Calculated properties

Q: What does r²SCAN give for La₃YIn (space group Cmcm)?
A: The single-crystal elastic constant C44 is 19.5 GPa, the single-crystal elastic constant C55 is 29.3 GPa and the single-crystal elastic constant C66 is 27.1 GPa.

Task: estimate the r²SCAN result for Sc2HfCu3 (space group Cmmm).
Answer: single-crystal elastic constant C44 56.3 GPa, single-crystal elastic constant C55 55.1 GPa and single-crystal elastic constant C66 33.7 GPa

Task: estimate the r²SCAN+U result for BiFeO3 (space group R3m).
Answer: single-crystal elastic constant C11 209 GPa, single-crystal elastic constant C12 92.1 GPa, single-crystal elastic constant C13 43.2 GPa, single-crystal elastic constant C33 168 GPa, single-crystal elastic constant C44 19.4 GPa and single-crystal elastic constant C14 -21.6 GPa

Task: estimate the r²SCAN result for ordered Cu₃Ga₀.₇₅Al₀.₂₅ (space group P4/mmm).
Answer: single-crystal elastic constant C11 176 GPa, single-crystal elastic constant C12 134 GPa, single-crystal elastic constant C13 140 GPa, single-crystal elastic constant C33 172 GPa, single-crystal elastic constant C44 87.6 GPa and single-crystal elastic constant C66 85.0 GPa

Task: estimate the r²SCAN result for Y₂Rh₁₂P₇ (space group P3̄).
Answer: single-crystal elastic constant C11 336 GPa, single-crystal elastic constant C12 181 GPa, single-crystal elastic constant C13 159 GPa, single-crystal elastic constant C33 265 GPa, single-crystal elastic constant C44 94.2 GPa and single-crystal elastic constant C14 -6.0 GPa

Q: What does r²SCAN give for Y₂Rh₂Cu (space group Immm)?
A: The single-crystal elastic constant C44 is 20.4 GPa, the single-crystal elastic constant C55 is 31.1 GPa and the single-crystal elastic constant C66 is 44.9 GPa.

Q: What does r²SCAN give for La₂IrZn₃ (space group Cm)?
A: The single-crystal elastic constant C44 is 23.8 GPa, the single-crystal elastic constant C55 is 20.3 GPa, the single-crystal elastic constant C66 is 10.9 GPa, the single-crystal elastic constant C15 is -10.7 GPa, the single-crystal elastic constant C25 is 6.8 GPa and the single-crystal elastic constant C35 is -5.5 GPa.

Q: What does r²SCAN+rVV10 give for C₄H₇ON (space group P1̄)?
A: The single-crystal elastic constant C24 is 2.4 GPa, the single-crystal elastic constant C25 is -1.2 GPa, the single-crystal elastic constant C26 is -6.3 GPa, the single-crystal elastic constant C34 is -1.5 GPa, the single-crystal elastic constant C35 is -6.3 GPa and the single-crystal elastic constant C36 is 2.4 GPa.

Task: estimate the r²SCAN result for GaTaO₄ (space group C2/m).
Answer: single-crystal elastic constant C44 58.5 GPa, single-crystal elastic constant C55 59.5 GPa, single-crystal elastic constant C66 62.3 GPa, single-crystal elastic constant C15 -3.6 GPa, single-crystal elastic constant C25 -10.5 GPa and single-crystal elastic constant C35 0.5 GPa

Task: estimate the r²SCAN result for Sc₃IrZn₂ (space group Cmmm).
Answer: single-crystal elastic constant C44 79.2 GPa, single-crystal elastic constant C55 79.5 GPa and single-crystal elastic constant C66 33.2 GPa

Task: estimate the r²SCAN+rVV10 result for BaAg₂SnTe₃Se (space group P1).
Answer: single-crystal elastic constant C24 -4.4 GPa, single-crystal elastic constant C25 3.4 GPa, single-crystal elastic constant C26 -1.1 GPa, single-crystal elastic constant C34 -1.2 GPa, single-crystal elastic constant C35 3.2 GPa and single-crystal elastic constant C36 0.9 GPa

Q: What does r²SCAN give for Mg₂RhAl₃ (space group P6₃/mmc)?
A: The single-crystal elastic constant C11 is 162 GPa, the single-crystal elastic constant C12 is 62.8 GPa, the single-crystal elastic constant C13 is 63.3 GPa, the single-crystal elastic constant C33 is 193 GPa and the single-crystal elastic constant C44 is 57.4 GPa.

Q: What does r²SCAN give for Y₄GaTeS₂ (space group P2/m)?
A: The single-crystal elastic constant C46 is 24.0 GPa.

Task: estimate the r²SCAN result for Sr₂Zn₂In (space group C2/c).
Answer: single-crystal elastic constant C46 1.1 GPa

Q: What does r²SCAN+rVV10 give for C₂₆H₈F₂N₄S₄ (space group P1̄)?
A: The single-crystal elastic constant C45 is -3.7 GPa, the single-crystal elastic constant C46 is 3.0 GPa and the single-crystal elastic constant C56 is -2.4 GPa.

Task: estimate the r²SCAN result for La₂RuRh₃Ge₄ (space group P4̄m2).
Answer: single-crystal elastic constant C11 227 GPa, single-crystal elastic constant C12 96.3 GPa, single-crystal elastic constant C13 85.1 GPa, single-crystal elastic constant C33 168 GPa, single-crystal elastic constant C44 78.4 GPa and single-crystal elastic constant C66 97.8 GPa

Q: What does r²SCAN give for Pd₈Si₂Bi (space group C2/m)?
A: The single-crystal elastic constant C46 is 1.3 GPa.

Q: What does r²SCAN+U give for Ca₂FeTeO₆ (space group P1̄)?
A: The single-crystal elastic constant C45 is -4.6 GPa, the single-crystal elastic constant C46 is -5.7 GPa and the single-crystal elastic constant C56 is -1.9 GPa.

Q: What does r²SCAN give for CaAlIrO₆ (space group P3̄1c)?
A: The single-crystal elastic constant C11 is 246 GPa, the single-crystal elastic constant C12 is 113 GPa, the single-crystal elastic constant C13 is 69.6 GPa, the single-crystal elastic constant C33 is 124 GPa, the single-crystal elastic constant C44 is 47.2 GPa and the single-crystal elastic constant C15 is 21.2 GPa.

Q: What does r²SCAN+U give for MnV(PO₄)₂F₂ (space group P1̄)?
A: The single-crystal elastic constant C24 is -34.8 GPa, the single-crystal elastic constant C25 is -9.0 GPa, the single-crystal elastic constant C26 is 17.3 GPa, the single-crystal elastic constant C34 is -16.3 GPa, the single-crystal elastic constant C35 is 3.8 GPa and the single-crystal elastic constant C36 is 9.6 GPa.

Q: What does r²SCAN give for SrIrIn5 (space group P4/mmm)?
A: The single-crystal elastic constant C11 is 124 GPa, the single-crystal elastic constant C12 is 32.5 GPa, the single-crystal elastic constant C13 is 38.8 GPa, the single-crystal elastic constant C33 is 99.3 GPa, the single-crystal elastic constant C44 is 38.3 GPa and the single-crystal elastic constant C66 is 33.3 GPa.

Task: estimate the r²SCAN result for PtIrO₄ (space group P2/m).
Answer: single-crystal elastic constant C46 15.1 GPa

Task: estimate the r²SCAN+rVV10 result for CaCuCrTe3 (space group P21/m).
Answer: single-crystal elastic constant C44 24.4 GPa, single-crystal elastic constant C55 21.1 GPa, single-crystal elastic constant C66 36.5 GPa, single-crystal elastic constant C15 -1.4 GPa, single-crystal elastic constant C25 -2.5 GPa and single-crystal elastic constant C35 6.6 GPa

Q: What does r²SCAN+rVV10 give for Ba₂Zn₂SnAs₄ (space group C2/m)?
A: The single-crystal elastic constant C11 is 82.5 GPa, the single-crystal elastic constant C12 is 33.3 GPa, the single-crystal elastic constant C13 is 32.2 GPa, the single-crystal elastic constant C22 is 90.7 GPa, the single-crystal elastic constant C23 is 47.1 GPa and the single-crystal elastic constant C33 is 91.2 GPa.

Q: What does r²SCAN+rVV10 give for RbLiThTe₃ (space group Cmcm)?
A: The single-crystal elastic constant C11 is 55.0 GPa, the single-crystal elastic constant C12 is 14.3 GPa, the single-crystal elastic constant C13 is 12.5 GPa, the single-crystal elastic constant C22 is 25.8 GPa, the single-crystal elastic constant C23 is 13.2 GPa and the single-crystal elastic constant C33 is 71.0 GPa.

Q: What does r²SCAN+rVV10 give for SiAsS₃ (space group C2/m)?
A: The single-crystal elastic constant C44 is 22.4 GPa, the single-crystal elastic constant C55 is 4.7 GPa, the single-crystal elastic constant C66 is 5.5 GPa, the single-crystal elastic constant C15 is -1.4 GPa, the single-crystal elastic constant C25 is 0.1 GPa and the single-crystal elastic constant C35 is -4.1 GPa.

Q: What does r²SCAN+U give for CaFe₂Ti₂(PO₄)₆ (space group R3)?
A: The single-crystal elastic constant C11 is 111 GPa, the single-crystal elastic constant C12 is 1.4 GPa, the single-crystal elastic constant C13 is 50.7 GPa, the single-crystal elastic constant C33 is 159 GPa, the single-crystal elastic constant C44 is 60.0 GPa and the single-crystal elastic constant C14 is -7.5 GPa.

Q: What does r²SCAN give for AgPdSbO₄ (space group Imma)?
A: The single-crystal elastic constant C44 is 59.1 GPa, the single-crystal elastic constant C55 is 6.9 GPa and the single-crystal elastic constant C66 is 11.5 GPa.

Task: estimate the r²SCAN+rVV10 result for RhGeSe4 (space group C2/m).
Answer: single-crystal elastic constant C46 -27.7 GPa

Task: estimate the r²SCAN result for Ba₃Y₂Cu₂PtO₁₀ (space group C2/m).
Answer: single-crystal elastic constant C11 238 GPa, single-crystal elastic constant C12 77.6 GPa, single-crystal elastic constant C13 87.8 GPa, single-crystal elastic constant C22 219 GPa, single-crystal elastic constant C23 62.9 GPa and single-crystal elastic constant C33 159 GPa

Q: What does r²SCAN give for Na2CuP (space group Cmcm)?
A: The single-crystal elastic constant C11 is 80.0 GPa, the single-crystal elastic constant C12 is 9.1 GPa, the single-crystal elastic constant C13 is 7.9 GPa, the single-crystal elastic constant C22 is 79.6 GPa, the single-crystal elastic constant C23 is 37.2 GPa and the single-crystal elastic constant C33 is 74.2 GPa.

Task: estimate the r²SCAN result for RbSr4(BO3)3 (space group Ama2).
Answer: single-crystal elastic constant C11 169 GPa, single-crystal elastic constant C12 47.8 GPa, single-crystal elastic constant C13 48.1 GPa, single-crystal elastic constant C22 124 GPa, single-crystal elastic constant C23 58.4 GPa and single-crystal elastic constant C33 165 GPa